Relaxed structures from a DFT study of these cases:
- a Si dangling bond (backed by three N) with P in place of the Si near the interface of Si3N4 on the polar faces of GaN
- a Si dangling bond (backed by three N) near the interface of Si3N4 on the polar faces of GaN

They can include metastable forms and reference structures, such as a clean host or a free molecule. Learned potentials proposed many of the starting structures, and made any amorphous part.

A periodic cell (Ga75H20N146PSi49, charge -2), relaxed in r2SCAN:
291
Lattice="11.4786 0 0 -0.4415 11.4701 0 -0.2932 -0.2245 23.9293" pbc="T T T"
H 7.32 10.237 0.017
N 10.165 1.217 0.423
N 0.075 6.62 0.587
N 9.198 4.402 0.705
N 1.699 0.419 0.847
N 3.861 2.707 0.804
N 0.779 3.558 0.826
N 6.142 4.978 0.817
N 2.189 8.844 0.832
N 10.559 9.62 0.8
N 4.321 11.073 0.754
N 7.003 1.97 0.852
N 3.08 5.767 0.883
N 5.281 8.071 0.904
N 8.314 7.338 0.961
N 7.432 10.392 1.011
Ga 8.757 2.484 1.223
Ga 0.41 1.668 1.324
Ga 10.157 7.825 1.349
Ga 9.245 10.959 1.3
Ga 6.538 0.258 1.401
Ga 3.399 0.894 1.406
Ga 5.692 3.166 1.405
Ga 2.603 4.061 1.437
Ga 10.973 4.864 1.416
Ga 4.772 6.256 1.424
Ga 1.811 7.021 1.379
Ga 0.856 10.167 1.368
Ga 7.858 5.537 1.486
Ga 3.935 9.339 1.48
Ga 7.011 8.611 1.563
N 0.364 1.731 3.321
N 8.812 2.496 3.268
N 10.98 4.821 3.343
N 10.114 7.834 3.319
N 9.23 10.929 3.295
N 6.541 0.181 3.383
N 3.486 0.939 3.38
N 5.656 3.253 3.378
N 2.581 3.989 3.395
N 7.886 5.537 3.406
N 4.824 6.311 3.399
N 1.707 7.081 3.365
N 3.919 9.356 3.408
N 0.826 10.11 3.355
N 7.011 8.602 3.47
Ga 7.022 1.983 3.927
Ga 1.694 0.442 3.957
Ga 10.102 1.228 3.978
Ga 3.906 2.72 4.016
Ga 0.814 3.495 3.982
Ga 9.224 4.252 3.98
Ga 6.107 5.017 4.021
Ga 3.034 5.79 3.976
Ga -0.041 6.591 4.012
Ga 8.361 7.326 4.019
Ga 2.133 8.856 4.016
Ga 10.539 9.639 3.963
Ga 7.463 10.423 3.993
Ga 4.354 11.153 4.036
Ga 5.236 8.078 4.056
N 1.692 0.447 5.944
N 10.098 1.212 5.949
N 7.01 1.976 5.916
N 0.815 3.499 5.943
N 9.22 4.264 5.935
N 3.024 5.792 5.946
N 10.532 9.638 5.928
N 3.902 2.731 5.971
N 6.116 5.023 5.965
N -0.061 6.573 5.962
N 8.347 7.336 5.961
N 5.228 8.088 5.992
N 2.134 8.866 5.967
N 7.457 10.406 5.951
N 4.345 11.152 5.987
Ga 6.561 0.201 6.586
Ga 3.447 0.955 6.612
Ga 0.384 1.72 6.61
Ga 8.764 2.479 6.574
Ga 5.675 3.23 6.58
Ga 2.579 4.011 6.594
Ga 10.986 4.776 6.582
Ga 7.887 5.542 6.556
Ga 4.785 6.29 6.595
Ga 1.717 7.076 6.588
Ga 10.108 7.87 6.595
Ga 7.006 8.619 6.571
Ga 3.896 9.366 6.605
Ga 0.811 10.144 6.609
Ga 9.218 10.901 6.599
N 6.543 0.185 8.549
N 8.755 2.485 8.528
N 5.66 3.227 8.533
N 10.994 4.779 8.532
N 7.876 5.555 8.492
N 4.784 6.279 8.541
N 1.717 7.08 8.53
N 10.109 7.896 8.543
N 6.992 8.62 8.514
N 3.887 9.35 8.544
N 3.442 0.958 8.569
N 0.387 1.718 8.584
N 2.574 4.008 8.553
N 0.813 10.138 8.581
N 9.211 10.896 8.56
Ga 9.205 4.291 9.114
Ga -0.055 6.589 9.132
Ga 8.332 7.346 9.109
Ga 5.228 8.074 9.134
Ga 10.085 1.214 9.185
Ga 6.986 1.969 9.178
Ga 3.893 2.741 9.219
Ga 0.831 3.502 9.239
Ga 6.124 5.005 9.151
Ga 3.009 5.788 9.199
Ga 2.13 8.852 9.222
Ga 7.439 10.391 9.186
Ga 4.315 11.133 9.174
Ga 1.702 0.431 9.277
Ga 10.543 9.672 9.284
N 9.194 4.333 11.031
N -0.063 6.621 11.045
N 8.338 7.369 11.017
N 10.058 1.226 11.119
N 6.979 1.954 11.138
N 6.131 4.973 11.099
N 2.995 5.788 11.141
N 5.232 8.037 11.064
N 4.268 11.086 11.106
N 1.702 0.414 11.248
N 3.884 2.749 11.171
N 0.819 3.515 11.23
N 2.137 8.827 11.176
N 7.418 10.388 11.151
N 10.546 9.733 11.31
Ga 6.464 0.153 11.719
Ga 8.766 2.551 11.669
Ga 10.953 4.856 11.654
Ga 7.864 5.614 11.701
Ga 4.788 6.242 11.704
Ga 10.087 7.884 11.721
Ga 6.988 8.575 11.692
Ga 0.341 1.698 11.849
Ga 5.657 3.207 11.783
Ga 1.667 7.042 11.816
Ga 3.925 9.275 11.756
Ga 3.47 0.951 11.869
Ga 2.588 4.042 11.941
Ga 9.116 10.991 11.881
Ga 0.919 10.096 12.023
H 3.66 1.081 13.434
H 0.214 1.511 13.386
N 6.098 0.015 13.547
N 8.94 2.934 13.501
N 10.789 5.184 13.579
N 8.074 5.763 13.604
N 4.988 6.09 13.593
N 9.992 7.8 13.605
N 6.969 8.253 13.564
N 1.389 7.126 13.725
N 4.048 8.677 13.732
N 2.907 4.27 13.816
N 9.029 -0.019 13.918
N 5.556 3.126 13.867
H -0.028 4.519 14.016
N 1.545 9.818 13.964
H 6.523 3.394 14.089
Si 9.138 4.555 14.059
Si 8.394 7.408 14.135
H 4.256 9.607 14.13
Si 5.487 7.595 14.194
Si -0.227 6.826 14.269
Si 4.518 4.644 14.365
H 0.407 2.665 14.494
Si 2.365 8.335 14.481
H 9.325 10.967 14.485
Si 5.616 1.33 14.615
Si 6.962 11.168 14.615
Si 8.839 1.727 14.7
N 0.512 3.407 15.187
N 7.271 1.37 15.274
Si 2.143 3.897 15.308
Si 0.898 10.614 15.274
N 1.534 0.822 15.525
N 9.171 4.303 15.7
N 10.676 10.667 15.692
N 8.476 7.885 15.811
N 4.655 0.451 15.9
N 10.089 1.831 15.891
N 3.364 2.75 15.869
N 5.692 7.634 15.897
N 6.57 10.145 15.89
N -0.393 6.799 16.007
N 4.676 4.842 16.078
N 2.782 8.036 16.15
Si 10.551 3.466 16.203
Si -0.099 0.831 16.287
Si 3.031 1.189 16.316
H 8.559 4.804 16.387
Si 7.046 8.573 16.441
N 1.894 5.229 16.452
Si 9.796 7.609 16.886
Si 4.363 7.905 16.888
N 1.293 10.053 16.913
Si 5.273 10.835 16.917
Si 4.566 3.348 16.999
H 6.493 2.114 17.112
Si 3.412 5.382 17.21
Si 0.42 5.744 17.197
Si -0.365 10.241 17.329
N 4.24 9.552 17.495
Si 2.506 9.157 17.604
N 5.703 2.338 17.718
N 10.975 4.206 17.652
N 10.305 8.943 17.941
N -0.16 0.388 18.008
N 2.635 1.38 17.967
N 6.853 0.038 18.143
P 7.74 5.73 18.083
N 9.302 6.498 18.058
N 4.009 6.697 18.076
N 7.162 8.74 18.14
N 3.545 4.02 18.22
H 2.112 0.636 18.404
N 0.469 6.746 18.625
Si 7.38 10.303 18.89
Si 2.763 2.755 19.005
Si 9.92 3.932 19.092
Si 5.975 1.185 19.156
N 9.508 2.257 19.189
N 2.089 8.832 19.318
Si 10.312 0.746 19.416
N 8.284 4.652 19.367
Si 10.382 6.503 19.399
N 8.985 10.703 19.488
H 8.535 2.253 19.551
Si 6.626 7.89 19.667
Si 10.101 9.323 19.651
Si 4.241 6.279 19.8
N 4.958 -0.177 19.906
Si 1.528 7.271 19.923
N 1.341 3.044 19.968
N 10.854 4.982 20.114
N 3.921 2.345 20.173
N 5.443 4.974 20.231
N 2.505 5.873 20.227
N 4.924 7.882 20.191
N 9.792 7.814 20.335
N 6.706 9.641 20.325
N 6.55 2.192 20.384
N 2.191 0.326 20.506
Si 1.092 4.666 20.583
Si 7.167 5.236 20.569
N -0.007 9.9 20.581
Si 1.754 10.06 20.582
Si 5.265 3.247 20.733
Si 3.846 0.748 20.757
Si 4.848 9.642 20.759
N 7.373 6.908 20.893
Si 1.162 1.602 21.042
N 11.01 0.964 21.131
H -0.369 10.71 21.101
H 0.146 8.262 21.549
N 0.681 7.393 21.576
H 7.597 1.039 21.701
Si 8.751 7.531 21.673
N 3.151 9.793 21.682
Si 7.305 10.168 21.898
N 8.342 0.395 22.045
N 7.369 4.509 22.213
N 0.792 4.84 22.316
N 4.708 3.523 22.413
N 8.422 9.006 22.448
N 5.563 10.108 22.382
N 4.092 0.884 22.456
Si 9.788 1.294 22.46
N 1.71 2.305 22.532
N 10.122 3.067 22.534
N 9.603 6.103 22.467
H 5.329 6.101 22.673
Si -0.122 6.252 22.67
Si 8.981 4.457 22.855
Si 4.069 10.771 22.907
Si 3.509 2.39 22.986
Si 0.406 3.355 23.023
Si 5.783 4.73 22.989
H 1.958 8.615 23.738
H 10.116 9.384 23.709
H 5.029 7.896 23.812
H 7.945 7.202 23.878

A periodic cell (Ga75H20N146PSi49, charge -1, net moment 1 μB), relaxed in r2SCAN:
291
Lattice="11.4786 0 0 -0.4415 11.4701 0 -0.2932 -0.2245 23.9293" pbc="T T T"
H 7.285 10.257 0.023
N 10.158 1.225 0.423
N 0.058 6.632 0.574
N 9.187 4.412 0.697
N 1.692 0.431 0.839
N 6.993 1.98 0.839
N 3.854 2.723 0.806
N 0.769 3.567 0.829
N 6.135 4.992 0.809
N 2.179 8.855 0.833
N 10.55 9.632 0.796
N 4.308 11.089 0.77
N 3.071 5.778 0.872
N 5.272 8.084 0.906
N 8.308 7.352 0.955
N 7.422 10.403 1.013
Ga 8.744 2.492 1.232
Ga 0.404 1.676 1.333
Ga 9.237 10.968 1.308
Ga 6.531 0.273 1.418
Ga 3.385 0.912 1.42
Ga 5.687 3.177 1.412
Ga 2.595 4.077 1.443
Ga 10.962 4.873 1.419
Ga 4.76 6.269 1.429
Ga 1.801 7.031 1.377
Ga 10.148 7.839 1.355
Ga 0.85 10.181 1.376
Ga 7.851 5.554 1.484
Ga 3.925 9.348 1.49
Ga 7.003 8.62 1.569
N 0.359 1.738 3.323
N 8.806 2.503 3.267
N 10.973 4.83 3.342
N 10.11 7.843 3.319
N 9.224 10.936 3.296
N 6.536 0.191 3.389
N 3.479 0.95 3.386
N 5.652 3.262 3.378
N 2.575 3.999 3.396
N 7.88 5.546 3.402
N 4.817 6.319 3.398
N 1.7 7.088 3.361
N 3.913 9.364 3.413
N 0.82 10.119 3.357
N 7.006 8.61 3.473
Ga 7.016 1.992 3.938
Ga 1.688 0.45 3.967
Ga 10.097 1.235 3.983
Ga 3.901 2.73 4.021
Ga 0.809 3.503 3.985
Ga 9.218 4.26 3.983
Ga 6.103 5.027 4.024
Ga 3.027 5.8 3.981
Ga -0.046 6.599 4.015
Ga 8.356 7.334 4.022
Ga 2.127 8.862 4.02
Ga 10.535 9.647 3.969
Ga 7.458 10.43 4
Ga 4.347 11.161 4.043
Ga 5.23 8.085 4.061
N 1.69 0.451 5.948
N 7.008 1.981 5.92
N 0.812 3.503 5.945
N 9.218 4.268 5.935
N 3.022 5.797 5.947
N 10.53 9.642 5.931
N 10.095 1.217 5.95
N 3.9 2.736 5.974
N 6.114 5.028 5.966
N -0.064 6.577 5.963
N 8.344 7.34 5.962
N 5.226 8.092 5.995
N 2.131 8.871 5.969
N 7.455 10.41 5.954
N 4.342 11.156 5.991
Ga 6.559 0.204 6.59
Ga 3.445 0.959 6.616
Ga 0.382 1.724 6.613
Ga 8.762 2.483 6.577
Ga 5.673 3.235 6.584
Ga 2.577 4.016 6.596
Ga 10.983 4.78 6.584
Ga 7.885 5.546 6.559
Ga 4.783 6.294 6.598
Ga 1.715 7.08 6.591
Ga 10.106 7.874 6.598
Ga 7.004 8.622 6.574
Ga 3.894 9.37 6.609
Ga 0.809 10.147 6.614
Ga 9.216 10.905 6.603
N 8.757 2.485 8.531
N 5.662 3.227 8.536
N 10.994 4.78 8.535
N 7.877 5.556 8.495
N 4.785 6.28 8.544
N 1.718 7.081 8.533
N 10.109 7.897 8.546
N 6.993 8.62 8.517
N 3.889 9.351 8.548
N 6.544 0.184 8.552
N 3.444 0.958 8.573
N 0.389 1.718 8.585
N 2.576 4.009 8.554
N 0.814 10.14 8.585
N 9.212 10.896 8.562
Ga 9.205 4.291 9.114
Ga -0.054 6.592 9.131
Ga 8.333 7.346 9.112
Ga 5.23 8.074 9.137
Ga 10.088 1.213 9.184
Ga 6.987 1.967 9.179
Ga 3.895 2.741 9.218
Ga 0.834 3.502 9.235
Ga 6.125 5.006 9.151
Ga 3.011 5.79 9.199
Ga 2.132 8.853 9.222
Ga 7.441 10.39 9.186
Ga 4.317 11.134 9.177
Ga 1.704 0.432 9.28
Ga 10.544 9.671 9.283
N 9.197 4.328 11.034
N -0.061 6.623 11.047
N 8.341 7.366 11.023
N 10.065 1.22 11.119
N 6.982 1.945 11.142
N 6.135 4.97 11.1
N 3 5.787 11.143
N 5.238 8.034 11.069
N 4.274 11.083 11.111
N 3.89 2.747 11.172
N 0.827 3.512 11.229
N 2.141 8.825 11.178
N 7.424 10.382 11.153
N 1.709 0.414 11.256
N 10.55 9.729 11.314
Ga 10.962 4.853 11.637
Ga 6.471 0.143 11.723
Ga 8.77 2.541 11.662
Ga 7.866 5.61 11.697
Ga 4.793 6.238 11.703
Ga 10.088 7.882 11.725
Ga 6.992 8.572 11.696
Ga 0.346 1.698 11.848
Ga 5.663 3.202 11.778
Ga 1.672 7.04 11.812
Ga 3.929 9.272 11.754
Ga 3.479 0.951 11.868
Ga 2.596 4.04 11.935
Ga 9.122 10.985 11.875
Ga 0.923 10.094 12.017
H 3.705 1.086 13.439
H 0.213 1.515 13.387
N 8.949 2.915 13.497
N 6.106 -0.019 13.555
N 10.802 5.175 13.566
N 8.081 5.749 13.607
N 5.001 6.082 13.595
N 9.992 7.793 13.617
N 6.974 8.249 13.575
N 1.395 7.117 13.728
N 4.052 8.666 13.739
N 2.928 4.262 13.813
N 9.033 -0.033 13.924
N 5.571 3.114 13.866
H -0.011 4.512 13.997
Si 9.156 4.539 14.027
N 1.554 9.808 13.965
H 6.54 3.374 14.085
Si 8.393 7.394 14.137
H 4.26 9.601 14.126
Si 5.489 7.589 14.193
Si -0.221 6.814 14.258
Si 4.54 4.632 14.361
H 0.434 2.654 14.483
Si 2.37 8.326 14.48
H 9.334 10.952 14.482
Si 5.618 1.31 14.601
Si 6.97 11.145 14.625
Si 8.844 1.707 14.695
N 0.537 3.395 15.18
N 7.274 1.352 15.275
Si 2.165 3.89 15.297
Si 0.904 10.601 15.27
N 1.538 0.808 15.526
N 9.206 4.276 15.671
N 10.68 10.651 15.689
N 8.465 7.851 15.833
N 4.659 0.439 15.903
N 10.1 1.819 15.887
N 3.375 2.738 15.867
N 5.687 7.62 15.903
N 6.588 10.128 15.919
N -0.386 6.779 16.004
N 4.701 4.829 16.08
Si 10.584 3.445 16.188
N 2.781 8.028 16.158
Si -0.094 0.814 16.282
Si 3.035 1.179 16.314
H 8.683 4.861 16.323
N 1.921 5.225 16.443
Si 7.034 8.545 16.466
Si 9.814 7.604 16.867
Si 4.359 7.905 16.888
N 1.291 10.041 16.915
Si 5.27 10.828 16.916
Si 4.57 3.334 16.996
H 6.482 2.079 17.095
Si 3.439 5.376 17.206
Si 0.453 5.738 17.183
Si -0.365 10.225 17.321
N 4.24 9.547 17.506
N 10.992 4.2 17.64
Si 2.506 9.155 17.607
N 5.712 2.33 17.718
N 10.299 8.925 17.931
N -0.16 0.366 18.008
N 2.628 1.376 17.963
N 6.845 0.033 18.149
P 7.869 5.646 18.062
N 9.334 6.466 18.05
N 4.032 6.694 18.085
N 3.55 4.014 18.217
N 7.117 8.692 18.186
H 2.098 0.636 18.397
N 0.499 6.742 18.614
Si 7.374 10.304 18.884
Si 2.755 2.753 18.996
Si 9.98 3.898 19.09
Si 5.969 1.192 19.157
N 9.527 2.241 19.181
N 8.305 4.611 19.344
N 2.089 8.838 19.328
Si 10.319 0.726 19.417
Si 10.435 6.492 19.399
H 8.555 2.249 19.542
N 8.979 10.684 19.478
Si 10.098 9.312 19.639
Si 4.228 6.283 19.807
Si 6.548 8.04 19.774
N 4.936 -0.164 19.911
Si 1.538 7.276 19.931
N 1.334 3.045 19.965
N 10.876 4.974 20.107
N 3.91 2.35 20.167
N 5.446 4.979 20.199
N 2.513 5.874 20.241
N 4.883 7.907 20.23
N 9.799 7.795 20.306
N 6.678 9.702 20.341
N 6.541 2.202 20.387
N 2.174 0.333 20.507
Si 1.108 4.662 20.599
Si 7.154 5.191 20.56
N -0.023 9.897 20.58
Si 1.735 10.07 20.585
Si 5.248 3.248 20.73
N 7.381 6.887 20.734
Si 3.826 0.762 20.764
Si 4.778 9.694 20.789
Si 1.149 1.606 21.047
N 11 0.956 21.135
H -0.389 10.709 21.097
H 0.144 8.264 21.538
N 0.672 7.391 21.565
Si 8.735 7.504 21.623
H 7.591 1.031 21.723
N 3.125 9.817 21.698
Si 7.278 10.179 21.925
N 8.34 0.386 22.056
N 7.363 4.518 22.196
N 0.782 4.846 22.32
N 4.691 3.548 22.4
N 9.584 6.098 22.433
N 8.359 8.954 22.411
N 5.534 10.126 22.394
N 4.081 0.904 22.459
Si 9.784 1.293 22.476
N 1.7 2.317 22.53
N 10.114 3.068 22.526
H 5.346 6.118 22.65
Si -0.135 6.258 22.671
Si 8.976 4.453 22.854
Si 4.047 10.798 22.936
Si 3.495 2.408 22.993
Si 0.396 3.361 23.031
Si 5.771 4.742 22.989
H 1.951 8.63 23.74
H 10.136 9.395 23.705
H 5.015 7.911 23.815
H 7.947 7.238 23.873

A periodic cell (Ga75H20N146PSi49), relaxed in r2SCAN:
291
Lattice="11.4786 0 0 -0.4415 11.4701 0 -0.2932 -0.2245 23.9293" pbc="T T T"
H 7.242 10.304 0.025
N 10.164 1.231 0.446
N 0.04 6.628 0.55
N 9.185 4.404 0.686
N 1.689 0.431 0.841
N 6.997 1.965 0.796
N 3.843 2.712 0.84
N 0.766 3.565 0.838
N 6.136 4.981 0.765
N 2.171 8.856 0.833
N 10.542 9.635 0.783
N 4.308 11.089 0.78
N 3.061 5.776 0.865
N 8.308 7.355 0.928
N 5.269 8.078 0.895
N 7.421 10.404 1.013
Ga 8.741 2.499 1.252
Ga 10.139 7.839 1.349
Ga 9.236 10.972 1.317
Ga 6.532 0.274 1.449
Ga 0.407 1.678 1.361
Ga 5.696 3.171 1.408
Ga 10.953 4.873 1.42
Ga 4.756 6.261 1.415
Ga 1.79 7.029 1.37
Ga 0.845 10.182 1.387
Ga 3.376 0.899 1.454
Ga 2.587 4.085 1.466
Ga 7.849 5.561 1.46
Ga 3.921 9.338 1.493
Ga 7.003 8.614 1.56
N 0.358 1.741 3.338
N 8.799 2.505 3.27
N 10.97 4.832 3.34
N 10.109 7.847 3.311
N 9.223 10.938 3.297
N 6.535 0.197 3.402
N 3.476 0.948 3.405
N 5.656 3.261 3.369
N 2.572 4.003 3.408
N 7.877 5.55 3.381
N 4.817 6.317 3.385
N 1.696 7.09 3.354
N 3.912 9.364 3.412
N 0.817 10.123 3.361
N 7.005 8.613 3.464
Ga 1.684 0.451 3.989
Ga 10.094 1.237 3.992
Ga 7.014 1.997 3.96
Ga 3.903 2.734 4.028
Ga 0.805 3.509 3.999
Ga 9.213 4.268 3.983
Ga 6.104 5.03 4.021
Ga 3.027 5.806 3.985
Ga -0.05 6.602 4.017
Ga 8.354 7.335 4.017
Ga 2.124 8.863 4.023
Ga 10.533 9.647 3.976
Ga 7.458 10.428 4.007
Ga 5.231 8.084 4.058
Ga 4.346 11.158 4.056
N 7.008 1.988 5.931
N 9.216 4.275 5.934
N 3.022 5.806 5.949
N 10.53 9.648 5.937
N 1.688 0.458 5.961
N 10.094 1.224 5.956
N 3.902 2.743 5.978
N 0.81 3.511 5.954
N 6.115 5.033 5.962
N -0.065 6.583 5.964
N 8.344 7.345 5.958
N 5.227 8.096 5.992
N 2.131 8.876 5.971
N 7.455 10.415 5.959
N 4.343 11.16 6
Ga 6.56 0.209 6.599
Ga 3.446 0.966 6.623
Ga 0.38 1.732 6.625
Ga 8.764 2.493 6.587
Ga 5.674 3.244 6.593
Ga 2.577 4.024 6.601
Ga 10.98 4.789 6.592
Ga 7.885 5.554 6.565
Ga 4.784 6.3 6.601
Ga 1.713 7.086 6.595
Ga 10.104 7.879 6.603
Ga 7.005 8.626 6.577
Ga 3.895 9.372 6.614
Ga 0.809 10.152 6.622
Ga 9.217 10.912 6.611
N 8.759 2.498 8.539
N 5.666 3.238 8.544
N 10.992 4.792 8.544
N 7.88 5.567 8.502
N 4.787 6.29 8.548
N 1.716 7.09 8.537
N 6.996 8.628 8.521
N 6.547 0.195 8.561
N 3.445 0.968 8.578
N 0.389 1.729 8.598
N 2.577 4.02 8.56
N 10.109 7.906 8.552
N 3.891 9.358 8.553
N 0.816 10.15 8.594
N 9.214 10.91 8.571
Ga 9.205 4.302 9.129
Ga -0.054 6.602 9.142
Ga 8.334 7.356 9.123
Ga 5.234 8.084 9.142
Ga 10.086 1.228 9.197
Ga 6.992 1.98 9.189
Ga 3.897 2.752 9.218
Ga 0.832 3.515 9.243
Ga 6.128 5.018 9.157
Ga 3.012 5.802 9.201
Ga 2.133 8.86 9.226
Ga 7.443 10.398 9.189
Ga 4.317 11.143 9.177
Ga 1.706 0.444 9.286
Ga 10.545 9.681 9.287
N 8.344 7.378 11.037
N 10.063 1.243 11.136
N 9.197 4.341 11.053
N 6.139 4.986 11.108
N 3.002 5.804 11.147
N -0.061 6.636 11.062
N 5.244 8.049 11.078
N 4.275 11.095 11.113
N 6.991 1.962 11.156
N 3.894 2.759 11.173
N 0.826 3.529 11.241
N 2.143 8.833 11.184
N 7.429 10.395 11.157
N 1.716 0.43 11.269
N 10.553 9.743 11.321
Ga 6.475 0.156 11.715
Ga 8.772 2.564 11.696
Ga 10.959 4.869 11.656
Ga 7.869 5.624 11.715
Ga 4.795 6.253 11.705
Ga 10.09 7.898 11.737
Ga 6.997 8.588 11.706
Ga 5.667 3.219 11.776
Ga 1.672 7.051 11.823
Ga 3.93 9.284 11.753
Ga 3.489 0.966 11.866
Ga 0.349 1.713 11.856
Ga 2.601 4.053 11.926
Ga 9.125 11.001 11.87
Ga 0.927 10.106 12.014
H 3.765 1.121 13.447
H 0.207 1.523 13.393
N 6.1 -0.01 13.546
N 8.945 2.947 13.548
N 10.789 5.199 13.59
N 8.077 5.773 13.631
N 5.008 6.101 13.6
N 9.992 7.818 13.635
N 6.981 8.279 13.595
N 1.395 7.125 13.748
N 4.054 8.679 13.745
N 2.945 4.274 13.8
N 9.024 -0.01 13.933
N 5.575 3.132 13.864
H -0.017 4.535 14.006
N 1.562 9.813 13.965
H 6.546 3.381 14.089
Si 9.144 4.568 14.079
H 4.259 9.616 14.128
Si 8.396 7.414 14.152
Si 5.491 7.608 14.196
Si -0.225 6.834 14.274
Si 4.552 4.648 14.354
H 0.442 2.66 14.457
Si 2.379 8.335 14.486
H 9.321 10.962 14.483
Si 5.593 1.322 14.573
Si 6.957 11.166 14.617
Si 8.831 1.711 14.709
N 0.547 3.398 15.159
N 7.252 1.367 15.276
Si 2.172 3.902 15.271
Si 0.889 10.594 15.259
N 1.517 0.802 15.509
N 9.192 4.321 15.746
N 10.664 10.643 15.682
N 3.365 2.733 15.85
N 4.654 0.451 15.904
N 10.091 1.835 15.91
N 5.688 7.643 15.906
N 8.464 7.845 15.861
N 6.588 10.165 15.926
N -0.4 6.781 16.029
N 4.703 4.829 16.083
Si 10.605 3.46 16.174
N 2.8 8.041 16.173
Si -0.107 0.805 16.282
Si 3.02 1.171 16.28
H 8.999 5.103 16.355
N 1.949 5.25 16.404
Si 7.034 8.576 16.444
Si 9.792 7.579 16.91
Si 4.373 7.921 16.904
N 1.28 10.025 16.904
Si 5.274 10.859 16.921
Si 4.543 3.338 16.977
H 6.425 2.052 17.055
Si 3.448 5.387 17.203
Si 0.499 5.75 17.16
Si -0.374 10.198 17.304
N 4.247 9.573 17.533
N 11.062 4.215 17.614
Si 2.509 9.164 17.604
N 5.701 2.357 17.712
N 2.596 1.344 17.93
N 10.294 8.912 17.947
N -0.157 0.322 18.006
N 9.378 6.433 18.129
N 4.058 6.693 18.101
N 7.094 8.777 18.149
N 6.861 0.12 18.174
N 3.504 3.995 18.198
H 2.052 0.603 18.345
H 8.741 2.147 18.621
N 0.595 6.74 18.599
P 7.849 6.008 18.683
Si 2.683 2.723 18.937
Si 7.375 10.36 18.885
Si 10.052 3.902 19.048
N 9.619 2.223 19.133
Si 5.924 1.281 19.151
N 8.347 4.492 19.308
N 2.112 8.841 19.338
Si 10.352 0.697 19.422
Si 10.564 6.503 19.401
N 8.981 10.675 19.513
Si 6.524 8.095 19.696
Si 10.113 9.298 19.652
Si 4.282 6.27 19.82
Si 1.608 7.261 19.944
N 4.997 -0.069 19.957
N 1.311 3.022 19.965
N 3.829 2.289 20.119
N 10.929 4.965 20.087
N 5.425 4.901 20.175
N 7.545 6.827 20.22
N 2.568 5.853 20.271
N 9.909 7.774 20.331
N 4.918 7.904 20.27
N 6.652 9.729 20.318
N 6.421 2.493 20.357
Si 7.103 4.081 20.421
N 2.152 0.313 20.51
Si 1.134 4.646 20.615
N -0.02 9.889 20.6
Si 1.726 10.057 20.585
Si 3.788 0.73 20.797
Si 4.907 3.358 20.76
Si 4.801 9.722 20.801
N 10.992 0.941 21.13
Si 1.138 1.594 21.052
H -0.377 10.708 21.108
Si 8.713 7.353 21.478
H 0.172 8.227 21.532
N 0.712 7.362 21.569
N 3.151 9.868 21.672
Si 7.267 10.074 21.918
N 8.374 0.267 22.154
N 7.369 4.32 22.166
N 0.784 4.822 22.325
N 8.199 8.717 22.327
N 4.525 3.628 22.417
N 9.564 6.017 22.37
N 5.54 10.136 22.407
H 7.574 0.8 22.518
N 4.086 0.932 22.475
Si 9.808 1.254 22.502
N 1.681 2.293 22.539
N 10.124 3.029 22.525
H 5.485 6.12 22.569
Si -0.149 6.231 22.659
Si 8.974 4.392 22.838
Si 5.79 4.724 22.944
Si 3.434 2.398 23.048
Si 0.386 3.345 23.045
Si 4.06 10.819 22.958
H 1.935 8.629 23.74
H 10.18 9.395 23.691
H 7.96 7.29 23.846
H 5.015 7.908 23.804
